{"formula": "Cr8Ga3CuSe16", "sg": "P-4m2", "xc": "r²SCAN", "mean atomic volume [Å3/atom]": 21.1}
{"formula": "InMgY6", "sg": "Pm-3", "xc": "r²SCAN", "mean atomic volume [Å3/atom]": 29.8}
{"formula": "Mn8Mo3Si8", "sg": "Pnma", "xc": "r²SCAN", "mean atomic volume [Å3/atom]": 12.9}
{"formula": "Ga2Cu3Mg2", "sg": "C2/m", "xc": "r²SCAN", "mean atomic volume [Å3/atom]": 15.4}
{"formula": "SrFePdAs2", "sg": "I-4m2", "xc": "r²SCAN", "mean atomic volume [Å3/atom]": 20.3}
{"formula": "Rb3U3GeSe8", "sg": "R-3m", "xc": "r²SCAN+rVV10", "mean atomic volume [Å3/atom]": 32.4}
{"formula": "Ir5Rh4Co2", "sg": "C2/m", "xc": "r²SCAN", "mean atomic volume [Å3/atom]": 13.6}
{"formula": "KIn5Cl6", "sg": "C2/m", "xc": "r²SCAN+rVV10", "mean atomic volume [Å3/atom]": 29.6}